{"formula": "Al3PSb2", "sg": "Imm2", "case": "+4.5% biaxial strain in the (001) plane, other dimensions held", "xc": "DFT-r2SCAN", "ΔE vs. the undeformed cell [meV/atom]": 44.18, "mean in-plane stress (negative in compression) [GPa]": 5.468}
{"formula": "inverse perovskite Sr3SnO", "case": "+1.6% uniaxial strain along [001]", "xc": "optPBE-vdW", "ΔE vs. the undeformed cell [meV/atom]": 1.562, "stress along the uniaxial loading direction (positive for tension) [GPa]": 1.213}
{"formula": "ZnCd4SSe4", "sg": "Imm2", "case": "+3% shear strain between [100] and [010]", "xc": "DFT-PBEsol", "ΔE vs. the undeformed cell [meV/atom]": 0.777, "shear stress τ [GPa]": 0.317}
{"formula": "MgCdSTe", "sg": "R3m", "case": "+2% biaxial strain in the (0001) plane, other dimensions held", "xc": "MS1", "ΔE vs. the undeformed cell [meV/atom]": 6.812, "mean in-plane stress (negative in compression) [GPa]": 1.952}
{"formula": "Ga7P3As3Sb", "sg": "R3m", "case": "+2.4% uniaxial strain along [0001], other dimensions held", "xc": "DFT-r2SCAN", "ΔE vs. the undeformed cell [meV/atom]": 6.161, "stress along the uniaxial loading direction (positive for tension) [GPa]": 3.571}
{"formula": "LaYBi2", "sg": "R-3m", "case": "+1% biaxial strain in the (10-10) plane", "xc": "MACE-MPA-0 (machine-learned potential)", "ΔE vs. the undeformed cell [meV/atom]": 1.814, "mean in-plane stress (negative in compression) [GPa]": 0.837}
{"formula": "CsKPbF6", "sg": "P3m1", "case": "-1% biaxial strain in the (0001) plane", "xc": "SevenNet-0 (machine-learned potential)", "ΔE vs. the undeformed cell [meV/atom]": 0.459, "mean in-plane stress (negative in compression) [GPa]": -0.377}
{"formula": "Sc3Zr2TiCo6", "sg": "Cmmm", "case": "-1.2% biaxial strain in the (001) plane", "xc": "PET-OMat-S (machine-learned potential)", "ΔE vs. the undeformed cell [meV/atom]": 2.912, "mean in-plane stress (negative in compression) [GPa]": -2.507}